Relaxed structures from a DFT study of NH2 adsorbed on fluorinated anatase TiO2(001), with 4.7 terminal F per nm²

They can include metastable forms and reference structures, such as a clean host or a free molecule. Learned potentials proposed many of the starting structures, and made any amorphous part.

A slab (F12H2NO66Ti36, net moment 1 μB), relaxed in r2SCAN+rVV10 with the first 57 atoms held:
117
Lattice="11.3252 0 0 0 11.3252 0 0 0 27" pbc="T T F"
F 3.768 4.335 5.008
F 7.544 4.325 5
F 11.319 4.337 5.009
F 3.769 6.906 5.009
F 7.546 6.896 5.016
F 11.319 6.907 5.008
O 3.77 1.609 5.82
O 7.545 1.607 5.821
O 11.318 1.609 5.819
O 3.769 9.633 5.819
O 7.543 9.63 5.817
O 11.322 9.633 5.818
Ti 3.769 3.296 6.407
Ti 7.545 3.295 6.405
Ti 11.319 3.296 6.407
Ti 3.769 7.946 6.407
Ti 7.545 7.944 6.408
Ti 11.32 7.946 6.406
Ti 3.769 11.283 6.59
Ti 7.544 11.28 6.59
Ti 11.319 11.283 6.589
O 1.882 3.5 6.858
O 5.658 3.503 6.857
O 9.432 3.503 6.857
O 1.882 7.74 6.858
O 5.657 7.74 6.858
O 9.433 7.743 6.859
O 1.882 11.284 6.949
O 5.657 11.283 6.949
O 9.432 11.28 6.949
O 3.77 3.715 8.383
O 7.545 3.715 8.383
O 11.32 3.714 8.383
O 3.77 7.529 8.384
O 7.545 7.529 8.384
O 11.32 7.528 8.384
O 3.769 11.283 8.504
O 7.545 11.282 8.504
O 11.319 11.285 8.504
Ti 1.884 3.74 8.813
Ti 5.659 3.74 8.813
Ti 9.433 3.74 8.813
Ti 1.882 7.504 8.814
Ti 5.657 7.505 8.814
Ti 9.433 7.505 8.814
Ti 1.882 11.285 8.899
Ti 5.657 11.286 8.899
Ti 9.432 11.286 8.899
O 1.883 5.622 9.229
O 5.657 5.622 9.229
O 9.433 5.622 9.229
O 1.882 1.847 9.27
O 5.657 1.847 9.27
O 9.431 1.847 9.27
O 1.881 9.396 9.271
O 5.657 9.396 9.271
O 9.433 9.396 9.272
O 1.89 3.739 10.809
O 5.658 3.741 10.801
O 9.421 3.738 10.808
O 1.883 7.507 10.845
O 5.66 7.501 10.848
O 9.428 7.508 10.845
O 1.924 11.29 10.849
O 5.661 11.288 10.861
O 9.387 11.287 10.852
Ti 1.883 1.869 11.193
Ti 5.657 1.867 11.194
Ti 9.427 1.869 11.195
Ti 1.848 5.628 11.275
Ti 5.659 5.618 11.268
Ti 9.461 5.627 11.275
Ti 1.899 9.375 11.27
Ti 5.659 9.365 11.275
Ti 9.415 9.373 11.273
O 11.318 1.836 11.581
O 3.773 1.886 11.592
O 7.54 1.883 11.594
O 11.318 5.56 11.639
O 11.316 9.5 11.648
O 3.769 5.586 11.697
O 7.544 5.586 11.697
O 3.787 9.43 11.701
O 7.535 9.427 11.719
O 1.883 1.818 13.152
O 9.428 1.818 13.152
O 5.656 1.871 13.155
O 5.657 5.394 13.222
O 1.875 5.473 13.233
O 9.435 5.467 13.234
O 1.903 9.526 13.226
O 5.651 9.508 13.279
O 9.42 9.501 13.266
Ti 11.318 1.816 13.476
Ti 3.767 1.864 13.492
Ti 7.544 1.855 13.496
F 11.309 7.546 13.543
Ti 11.315 9.62 13.603
Ti 3.761 5.21 13.651
Ti 7.551 5.202 13.657
Ti 11.317 5.364 13.75
Ti 3.777 9.811 13.689
Ti 7.535 9.8 13.706
O 11.313 0.036 14.094
O 11.319 3.566 14.051
O 3.786 0.178 14.223
O 7.527 0.173 14.233
O 3.742 3.522 14.255
O 7.569 3.513 14.258
F 3.783 6.305 15.022
F 7.526 6.274 15.042
F 3.625 8.898 15.196
F 7.576 8.866 15.189
F 11.321 5.863 15.461
N 0.428 8.809 15.542
H 1.4 8.653 15.822
H 11.149 8.161 16.049

A slab (F12H2NO66Ti36, net moment 1 μB), relaxed in r2SCAN+rVV10 with the first 57 atoms held:
117
Lattice="11.3252 0 0 0 11.3252 0 0 0 27" pbc="T T F"
F 3.768 4.335 5.008
F 7.544 4.325 5
F 11.319 4.337 5.009
F 3.769 6.906 5.009
F 7.546 6.896 5.016
F 11.319 6.907 5.008
O 3.77 1.609 5.82
O 7.545 1.607 5.821
O 11.318 1.609 5.819
O 3.769 9.633 5.819
O 7.543 9.63 5.817
O 11.322 9.633 5.818
Ti 3.769 3.296 6.407
Ti 7.545 3.295 6.405
Ti 11.319 3.296 6.407
Ti 3.769 7.946 6.407
Ti 7.545 7.944 6.408
Ti 11.32 7.946 6.406
Ti 3.769 11.283 6.59
Ti 7.544 11.28 6.59
Ti 11.319 11.283 6.589
O 1.882 3.5 6.858
O 5.658 3.503 6.857
O 9.432 3.503 6.857
O 1.882 7.74 6.858
O 5.657 7.74 6.858
O 9.433 7.743 6.859
O 1.882 11.284 6.949
O 5.657 11.283 6.949
O 9.432 11.28 6.949
O 3.77 3.715 8.383
O 7.545 3.715 8.383
O 11.32 3.714 8.383
O 3.77 7.529 8.384
O 7.545 7.529 8.384
O 11.32 7.528 8.384
O 3.769 11.283 8.504
O 7.545 11.282 8.504
O 11.319 11.285 8.504
Ti 1.884 3.74 8.813
Ti 5.659 3.74 8.813
Ti 9.433 3.74 8.813
Ti 1.882 7.504 8.814
Ti 5.657 7.505 8.814
Ti 9.433 7.505 8.814
Ti 1.882 11.285 8.899
Ti 5.657 11.286 8.899
Ti 9.432 11.286 8.899
O 1.883 5.622 9.229
O 5.657 5.622 9.229
O 9.433 5.622 9.229
O 1.882 1.847 9.27
O 5.657 1.847 9.27
O 9.431 1.847 9.27
O 1.881 9.396 9.271
O 5.657 9.396 9.271
O 9.433 9.396 9.272
O 1.921 3.745 10.83
O 5.622 3.745 10.828
O 9.428 3.742 10.801
O 1.86 7.508 10.837
O 5.68 7.507 10.838
O 9.434 7.494 10.851
O 1.824 11.28 10.855
O 5.718 11.282 10.857
O 9.429 11.291 10.867
Ti 1.897 1.867 11.19
Ti 5.641 1.868 11.19
Ti 9.429 1.869 11.188
Ti 5.652 5.629 11.249
Ti 1.796 9.378 11.235
Ti 5.746 9.377 11.235
Ti 1.89 5.63 11.252
Ti 9.434 5.612 11.254
Ti 9.432 9.368 11.252
O 3.772 1.764 11.577
O 7.537 1.896 11.61
O 11.32 1.895 11.599
O 3.771 9.481 11.621
O 0.002 5.571 11.703
O 7.54 5.576 11.705
O 3.77 5.662 11.68
O 7.569 9.417 11.702
O 11.297 9.419 11.703
O 1.898 1.765 13.168
O 5.633 1.787 13.193
O 9.433 1.901 13.182
O 9.437 5.361 13.231
O 1.861 9.436 13.24
O 5.682 9.434 13.24
O 1.894 5.6 13.263
O 5.642 5.58 13.259
O 9.433 9.51 13.27
Ti 3.772 9.536 13.438
Ti 3.772 1.618 13.493
Ti 11.319 1.846 13.479
Ti 7.542 1.854 13.489
Ti 0.002 5.212 13.659
Ti 7.545 5.216 13.659
Ti 3.775 5.656 13.688
Ti 7.564 9.784 13.703
Ti 11.302 9.781 13.701
O 3.754 3.645 13.873
F 3.773 7.639 13.938
O 3.776 11.227 14.104
O 7.552 0.162 14.211
O 11.312 0.159 14.211
O 0.127 3.517 14.246
O 7.453 3.526 14.246
N 3.49 2.994 15.098
F 11.268 6.242 15.075
F 7.599 6.267 15.06
F 0.012 8.852 15.185
F 7.529 8.868 15.195
H 2.546 3.237 15.4
F 3.768 5.591 15.482
H 4.165 3.32 15.788
